Computed values

Crystal, Space group, System, Functional, Smallest-magnitude principal value of the ¹³C hyperfine tensor [MHz], Intermediate-magnitude principal value of the ¹³C hyperfine tensor [MHz], ¹³C hyperfine principal value Azz (largest in magnitude) [MHz], Core contribution to A_iso(¹³C) [MHz]
4H-carborundum, "P6_3mc, hexagonal", "Zn substituting for Si, 4H polytype, charge 0, spin 1, on the hexagonal site of Si, about Cs symmetry, nucleus: C with 3 Si at 1.85 to 1.87 Å and 1 Zn at 2.12 Å, with the most spin", HSE, 0.01, 2.22, 61.7, -24.3